1. AlN [F-43m]: TPSS G_Hill 121.2 GPa, Hill Young's modulus E_H 302.7 GPa, second-order elastic constant C11 287.9 GPa, second-order elastic constant C12 157.1 GPa, second-order elastic constant C44 183.0 GPa [experimental value: AlN (P63mc): shear modulus = 130.8 GPa, Young's modulus = 308 GPa (ceramic, 298 K, dense)]